Simulation summary

Formula & Space group & System & Theory & Remark & Result \\
\hline
ordered Sn$_{0.75}$Ge$_{1.25}$SiC & Cm, monoclinic & - & LDA & doubtful: it includes the strain energy of another functional's geometry & energy of formation 0.21 eV/atom \\
ordered AlP$_{0.5}$Sb$_{0.5}$(11-20) slab & R3m, rhombohedral & 4.1-Å-thick slab & PBE0@PBE & - & calculated band gap 3.24 eV \\